Within transition-state theory on rev-vdW-DF2//r²SCAN+rVV10, the reaction Ru-[C4H10Si]* + HfCl4 → Ru-HfCl3* + [C4H10Si]Cl at a full inhibitor layer of butylsilane (bound by SiH3(nBu) → SiC4H10* + H2; 6.3 per nm²) on bare (0001) face of ruthenium (surface cell area 1.57 nm², p = 10 Pa) (remark: not checked against measurements; from a constrained structure, not a true saddle; the reference layer relaxed to a lower form; with estimated vibrations) is found to have a log k (base 10, k in s⁻¹) for the surface reaction from the adsorbed state at 250 °C of -35.6.

Within transition-state theory on r²SCAN+rVV10, tetrakis(dimethylamido)hafnium adsorbed on a full inhibitor layer of isopropanol (bound by iPrOH + OH* → C3H7O* + H2O; 5.0 per nm²) on amorphous HfO2 with 6.7 OH/nm² (surface cell area 1.19 nm², p = 10 Pa) (remark: not checked against measurements; one patch of a glass that a learned potential made; with estimated vibrations) is found to have a base-10 logarithm of the equilibrium fractional coverage of the intact adsorbate at 250 °C, without reactions of -9.0.

The reaction Si-H* + HfCp(NMe2)3 → Si-Hf(C5H5)(NMe2)2* + HNMe2 (HfCp(NMe2)3 = (cyclopentadienyl)tris(dimethylamido)hafnium) on β-Si3N4(0001) functionalized with Si-H (6.0 nm⁻²) and NH (6.0 nm⁻²) (surface cell area 1.50 nm², p = 10 Pa) was studied in transition-state theory on optB88-vdW//r²SCAN+rVV10 (remark: r2SCAN+rVV10 missed its lab check on sticking probabilities; a lower path may exist; with estimated vibrations), where its log k (base 10, k in s⁻¹) for the surface reaction from the adsorbed state at 250 °C equals -10.0.

The reaction Mo(PhEt)2 → C16H19Mo* + H* (by C-H scission, on the surface's metal atoms; Mo(PhEt)2 = bis(ethylbenzene)molybdenum) on clean c-TaN(100), distorted (1.54 nm² of surface per supercell) was studied in optB88-vdW//r²SCAN+rVV10 (remark: not checked against measurements; a structure isn't fully relaxed; its electronic state is in doubt; the ideal slab's distortion is peculiar to this cell), where its reaction energy before product desorption, relative to the separated reactants equals -2.54 eV.

The reaction O-H* + Zr(NMe2)4 → O-Zr(NMe2)3* + HNMe2 (Zr(NMe2)4 = tetrakis(dimethylamido)zirconium) at a full inhibitor layer of butanethiol (bound by BuSH + OH* → C4H9S* + H2O; 3.0 per nm²), less one molecule per cell, on hydroxylated monoclinic ZrO2 (-111) surface with a bridging OH density of 4.5 nm⁻² (1.33 nm² of surface per supercell) was studied in HSE06-D3(BJ)//r²SCAN+rVV10 (remark: not checked against measurements; other bonds change too), where its reaction energy before product desorption, relative to the separated reactants equals -1.56 eV and its reaction energy including product desorption, relative to the separated reactants equals -1.02 eV.

Within r²SCAN+rVV10, the reaction C4H10O3P* + H* → C4H10 + HO3P* at a full inhibitor layer of butylphosphonic acid (bound by BuPO3H2 + OH* → PC4H10O3* + H2O; 1.4 per nm²) on W native oxide, modeled as a-WO3 with 4.1 OH/nm² (1.46 nm² of surface per supercell) (remark: this method missed its lab check on layers' densities and losses; a lower path may exist; one patch of a glass that a learned potential made) is found to have an activation energy of 2.71 eV.

The reaction RuCpEt(CO)2 → Ru(C5H5)(CO)2* + Et* (RuCpEt(CO)2 = dicarbonyl(cyclopentadienyl)(ethyl)ruthenium) at a full inhibitor layer of acetylacetone (enol) (bound by Hacac → C5H7O2* + ½ H2; 3.4 per nm²) on TiN(100) (clean surface) (1.78 nm² of surface per supercell) was studied in r²SCAN+rVV10 (remark: not checked against measurements; from a constrained structure, not a true saddle; its electronic state is in doubt), where its activation barrier from the adsorbed state equals 4.88 eV.

The reaction C11H19O2* + H2 → Hthd + H* at a full inhibitor layer of 2,2,6,6-tetramethyl-3,5-heptanedione (enol) (bound by Hthd + OH* → C11H19O2* + H2O; 1.8 per nm²) on amorphous Al2O3 with 7.2 OH/nm² (1.11 nm² of surface per supercell) was studied in rev-vdW-DF2//r²SCAN+rVV10 (remark: r2SCAN+rVV10 missed its lab check on layers' densities and losses; a higher saddle may lie on the way; crowded by its periodic images; one patch of a glass that a learned potential made; the slab has a lower form), where its activation barrier from the adsorbed state equals 1.93 eV and its saddle-point energy relative to the isolated reactants equals 1.83 eV.